DFT results

Q: What does PBE0+D3(BJ) give for Cu₂Ti₃TeP₆O₂₄ (R3)?
A: The theoretical E_g (direct) is 2.893 eV.

Task: estimate the DFT (PBE) result for Li₂Ca₂SbAs (Pmm2) (under uniaxial strain of -1.2% in the [100] direction).
Answer: volume per atom 23.7 Å³ per atom

Task: estimate the r2SCAN+rVV10 result for InGaMgO₄ (R3m).
Answer: theoretical band gap 2.67 eV

Q: What does DFT (PBE) give for Ga5AlAs6 (R3) (+2.4% biaxial strain in the (0001) plane)?
A: The volume per atom is 24.9 Å³ per atom.

Q: What does DFT (PBEsol) give for ordered Mg₀.₂₅Zn₀.₇₅O (Pm)?
A: The heat of formation is -1.80 eV/atom.

Q: What does PBE+D3(BJ) give for W2Se3Te (P3m1) (-1% biaxial strain in the (0001) plane)?
A: The harmonic average of the effective mass of holes over crystal directions is 1.066 mₑ, the E_strain is 2.931 meV/atom and the avg. in-plane stress (+ = tension) is -2.229 GPa.

Q: What does DFT (PBEsol) give for beta-Si₃N₄ (-1.5% [0001] uniaxial strain, lateral dimensions fixed)?
A: The mean nearest-neighbour (NN) spacing is 1.733 Å, the shortest bond length from Si to its first coordination sphere is 1.732 Å and the d_max from Si to its first coordination shell is 1.741 Å.

Task: estimate the HSE06@PBE result for Sr₂PdO₃ (Immm) (under biaxial strain of +1.5% in the (100) plane).
Answer: theoretical E_g (direct) 2.050 eV

Q: What does TPSS give for TiRuO₄ (P4̄2₁m)?
A: The near-Fermi-level density of states (DOS, window half-width ≈ 0.4 eV) is 0.500 states/eV per atom.

Task: estimate the revPBE result for cubic perovskite MgZrO₃.
Answer: volume per atom 13.9 Å³ per atom

Task: estimate the MS2 result for CoAg2Al5 (P-3m1) (+1.6% uniaxial strain along [0001], other dimensions held).
Answer: near-Fermi-level density of states (DOS, window half-width ≈ 0.2 eV) 0.380 states/eV per atom, spin polarization P close to the Fermi level -16.49 % and highest spin moment of any atom 1.142 μB

Task: estimate the r2SCAN meta-GGA result for ZrSiC₂ (P6₃mc).
Answer: CBM effective mass 0.25 mₑ

Q: What does r2SCAN meta-GGA give for cubic perovskite CsGeI₃?
A: The C44 is 10.36 GPa, the Poisson's ratio from the Hill-averaged bulk and shear moduli is 0.241, the longitudinal acoustic velocity (polycrystalline average) is 2.838 km/s, the transverse sound velocity v_t of the polycrystalline aggregate is 1.658 km/s and the θ_D from the mean sound velocity is 157.9 K.

Q: What does r2SCAN meta-GGA give for Co₂PBr (P6̄m2) (remark: doubtful)?
A: The near-Fermi-level density of states (DOS, window half-width ≈ 0.2 eV) is 0.344 states/eV per atom.

Task: estimate the AM05 result for HfWN₂ (Cm).
Answer: theoretical band gap 0.00 eV

Task: estimate the SCAN result for V₁₃Co₃ (P4/mmm) (remark: doubtful: it includes the strain energy of another functional's geometry).
Answer: heat of formation -0.09 eV/atom

Q: What does HSE06@PBE give for Al₃TaO₇ (Cmmm)?
A: The theoretical E_g (direct) is 3.164 eV.

Q: What does AM05 give for KYCdN2 (Pmm2) (on the lattice of RbYCdN2)?
A: The theoretical E_g (direct) is 1.165 eV.

Task: estimate the DFT (PBE) result for Sb2Al3P2As3 (R3m).
Answer: volume per atom 26.7 Å³ per atom

Task: estimate the GLLB-SC result for B₆N₅P (Cm).
Answer: CBM effective mass 0.49 mₑ

Task: estimate the DFT-LDA result for Nb₂TiVO₈ (Cm) (under uniaxial strain of +1.5% in the [001] direction).
Answer: net spin moment 0.19 Bohr magnetons per atom

Task: estimate the BLYP result for an ultrathin sheet of VSnS₄.
Answer: near-Fermi-level density of states (DOS, window half-width ≈ 0.2 eV) 0.428 states/eV per atom, spin polarization P close to the Fermi level 68.31 % and highest spin moment of any atom 0.721 μB

Task: estimate the DFT (PBEsol) result for NbW₃CrN₅ (P3m1) (remark: doubtful).
Answer: highest spin moment of any atom 0.588 μB

Q: What does PET-OMat-S+D3(BJ) (machine-learned potential) give for Ga₆Se₅S (Cm)?
A: The heat of formation is -0.58 eV/atom.